compound  system  theory  remark  result
the gas-phase reaction Si(CH3)3(OC(CH3)(CHC(CH3)(O))) → Si(CH3)3(OH) + CH3C(O)CHCCH2  -  rev-vdW-DF2//PBE0-D3(BJ)  not checked against measurements  reaction enthalpy ΔrH at T = 298 K 122.9 kJ/mol
isolated neutral H–Ta atom pair  collision: head-on, energy: CM frame, electronic state: lowest found  scalar-relativistic LDA  not checked against measurements; lacks spin-orbit coupling, which matters here  turning-point distance for a collision energy of 1 eV 1.192 Å; turning-point distance for a collision energy of 3 eV 1.115 Å; turning-point distance for a collision energy of 10 eV 0.956 Å; turning-point distance for a collision energy of 30 eV 0.759 Å; turning-point distance for a collision energy of 100 eV 0.541 Å
antiparallel bilayer of GaSe in AbbA CbbC stacking  stacking order: bottom → top, anions: uppercase  DFT-LDA  not checked against measurements  Ev vs. top-surface vacuum level -5.588 eV; CBM energy referenced to the top-surface vacuum level -4.038 eV
hydroxyl-covered monoclinic HfO2(-111) with OH densities of 2.3 nm⁻² (terminal) and 2.3 nm⁻² (bridging)  C atom (bonded to 2 H and 2 C; one of 2 alike) of intact adsorbed tricarbonyl(1,3-cyclohexadiene)ruthenium, surface concentration Γ = 0.76 nm⁻²  HSE06 ΔSCF on r²SCAN+rVV10 geometries  not checked against measurements  core-level C 1s binding-energy shift (relative to C bonded to 2 H and 2 C in gaseous Ru(chd)(CO)3) -0.13 eV
OH-terminated α-cristobalite SiO2(101) bearing 4.9 single Si–OH groups per square nanometer  N atom (in C6H19GaN3; bonded to 2 C and Ga) of reacted Ga(NMe2)3 (turned into C6H19GaN3 (with H from the slab, on O)), surface concentration Γ = 0.61 nm⁻²  PBEsol ΔSCF on r²SCAN+rVV10 geometries  its lab check passed, but had no case like this; other products may be lower  N 1s core-level binding energy (CLBE, from the surface's pre-adsorption vacuum level, aligned to one measured peak) 403.69 eV
gas-phase reaction Ru(MeCp)(dmpd) + NH3 → Ru(MeCp)(NH2) + Hdmpd  dmpd: 2,4-dimethylpentadienyl  ωB97M-V//PBE0-D3(BJ)  not checked against measurements; the saddle lies below the separated products; the barrier from the reactants' complex may be much higher  one-step activation enthalpy at 298 K relative to the separated reactants 107.4 kJ/mol; Δ‡G (one step, 298 K, 1 bar, from separated reactants) 157 kJ/mol; Δ‡G (one step, 500 K, 1 bar, from separated reactants) 191 kJ/mol; Δ‡G (one step, 700 K, 1 bar, from separated reactants) 224 kJ/mol
gaseous CF3CHFCF3  name: 1,1,1,2,3,3,3-heptafluoropropane  binary-encounter-Bethe (BEB) theory on Hartree-Fock orbitals with an ωB97M-V threshold  not checked against measurements; its ionization threshold is unsure  total EI cross section (200 eV) 9.98 Å²; total EI cross section (500 eV) 6.80 Å²; total EI cross section (1000 eV) 4.39 Å²
RuCl2(CO)3* + SiH3* → RuCl(CO)3* + SiH3Cl* on Ru(0001)  -  rev-vdW-DF2  this method missed its lab check; only an estimate, as no saddle converged; a reactant or product has no intact minimum  activation barrier with respect to the separately adsorbed reactants 0.90 eV
clean Co(0001) surface  C atom (in C2H5S; bonded to 2 H, C and S) of reacted EtSH (split into C2H5S (on Co) and H (on Co)), surface concentration Γ = 1.19 nm⁻²  PBEsol ΔSCF on r²SCAN+rVV10 geometries  its lab check passed, but had no case like this; other products may be lower  C 1s core-level binding energy relative to EF (calibrated against one experimental peak) 284.85 eV
β-Si3N4  Sb_N, charge -1, spin 1/2, on the N site with 3 Si at a mean 1.74 Å, about Cs symmetry, nucleus: N with 3 Si at 1.76 to 1.77 Å, 2.36 Å from the atom with the most spin  r²SCAN on HSE06 geometries  this charge is never the stable one; in a test radical the isotropic part was over 25% off the all-electron value  isotropic hyperfine parameter A_iso of ¹⁴N 7.04 MHz; nitrogen-14 anisotropic hyperfine parameter (A∥ − a)/2 1.55 MHz
gaseous SeCl  name: selenium monochloride  B2GP-PLYP-D3(BJ)//ωB97X-D3(BJ)  not checked against measurements  vertical ionisation energy (VIE) 9.34 eV; adiabatic ionisation energy 9.27 eV; vertical EA 2.23 eV; negative-ion vertical detachment energy 2.46 eV
gaseous SnCl4(py)  name: tetrachloro(pyridine)tin  r²SCAN-D4//ωB97X-D3(BJ)  not checked against measurements  vertical ionisation energy (VIE) 9.58 eV; vertical EA 1.08 eV; adiabatic electron affinity Eea 2.15 eV; negative-ion vertical detachment energy 3.11 eV